When orthorhombic CdCoSnO4 in Imma is calculated with r2SCAN+U, the E_form is -1.6 eV/atom.

When trigonal LaCeGeCl2 in P3m1 is calculated with r2SCAN+rVV10, the E_form is -2.0 eV/atom.

When Sc3AuC in P-6 is calculated with DFT (r2SCAN), the E_form is -0.7 eV/atom.

We ran r2SCAN+rVV10 on rhombohedral Hf2AsSe2 in R-3m and found that its E_form is -1.4 eV/atom.

When orthorhombic NiZnSi in Pnma is calculated with DFT (r2SCAN), the E_form is -0.3 eV/atom.

We ran DFT (r2SCAN) on orthorhombic La3Pt4Ge2Si2 in Immm and found that its E_form is -1.2 eV/atom.

When monoclinic LiRuCl6 in C2/m is calculated with r2SCAN+rVV10, the E_form is -1.0 eV/atom.

When La2PtSi in Amm2 is calculated with DFT (r2SCAN), the E_form is -1.0 eV/atom.